First-principles data

Compound  Space group  Case  Method  Cohesive energy of the solid [eV/atom]  observed
cubic SrF2  -  -  AFQMC  5.374  cohesive energy 5.28 eV per atom (heats of formation)
CsH  P6_3/mmc  -  AFQMC  1.798  CsH (Fm-3m): cohesive energy 82 kcal/mol (atomization energy per formula unit)
MgAl2GeN4  I-42m  -  AFQMC  5.163  -
Li3HF2  Immm  -  AFQMC  3.795  -
Te2O2SeS  Pm  -  AFQMC  3.082  -
Li2SrO2  P-3m1  -  AFQMC  4.437  -
GeS  Pmn2_1  -  AFQMC  3.647  GeS (Pnma): cohesive energy 715 kJ/mol (heats of formation)
NaCl  P6_3/mmc  -  AFQMC  3.285  NaCl (Fm-3m): cohesive energy 153.2 kcal/mol
GaAlB2P4  Cm  -  AFQMC  4.476  -
MgGeTeO6  P312  -  AFQMC  4.544  -
PbGe3Si2N8  R3m  -  AFQMC  4.699  -
Al2BNP2  Cm  -  AFQMC  4.858  -
Sr2SiO4  I4/mmm  -  AFQMC  5.812  -
Ca3N2  P-3m1  -  AFQMC  3.763  -
InSbSSe2  P3m1  -  AFQMC  3.204  -
Ba2SCl2  P-3m1  -  AFQMC  4.583  -
LiAsF6  Fm-3m  -  AFQMC  3.800  -
NaH  P6_3/mmc  -  AFQMC  1.976  NaH (Fm-3m): cohesive energy 1.98 eV per atom
zinc-blende ZnSe  F-43m  -  AFQMC  2.877  cohesive energy 2.58 eV per atom (printed per chemical bond, four bonds per atom pair)
In2SeBr6  I4/m  -  AFQMC  2.264  -
SrPbO2  P4mm  -  AFQMC  4.599  -
AlPS2TeSe  P1  1 + 1 superlattice  AFQMC  3.485  -
PbSnS2  Cm  -  AFQMC  3.696  -
tetradymite (Bi2Te2S)  R-3m  -  AFQMC  2.944  -